Computed values

Calculations on Li₂AuSb (F-43m, no. 216) with DFT (PBE) yield a magnetic moment per atom of 0.0 μ_B/atom. With r2SCAN meta-GGA, we obtain for MgZrF₆ (Pn-3, no. 201) a magnetic moment per atom of 0.0 μ_B/atom.